compound  symmetry  functional  remark  total-energy difference E − E(ordered I222) [meV per atom]
tetragonal KMgRbSnTe4  P422  PBE0  doubtful: it includes the strain energy of another functional's geometry  9.974